| compound | case | theory | remark | quadrupole coupling C_Q of ⁷¹Ga [MHz] |
|---|---|---|---|---|
| low-density a-InGaZnO₄ (ρ = 5.24 g/cm³) | Ga atom (bonded to 4 O; 3.67 Å from the defect) at an O vacancy (charge +2; the missing O was bonded to 2 Ga and 1 Zn; nearest metals Zn at 1.7 Å, Ga at 2.6 Å, Ga at 2.8 Å, Ga at 3.6 Å and Ga at 3.7 Å) | HSE06 on r²SCAN geometries | such values missed their lab check; a learned potential made the glass; includes a lasting rearrangement of the glass | 23.6 |